Calculated properties

ZnIn2Se3S [Cm] was studied in HSE06 hybrid DFT, where its E_form equals -0.73 eV per atom. CaAg2SnS4 [I-42m] was studied in HSE06 hybrid DFT, where its calculated width of the largest electronic gap close to E_F equals 2.124 eV and its calculated electronic gap between occupied and empty levels equals 2.124 eV. Within r2SCAN meta-GGA, a (010) slab of Rb2NaMnO4 [P2_1/m] (film thickness 11.9 Å) is found to have a net magnetization of 0.25 Bohr magnetons per atom. Within DFT (PBEsol), a (110) slab of FeNi5 [P4/mmm] (film thickness 10.4 Å) is found to have a surface energy σ of 2.66 J m⁻².